First-principles data

[SCAN+rVV10] YAuAl2 in Cmcm, no. 63: density of states within about 0.2 eV of the Fermi level = 0.287 states/eV per atom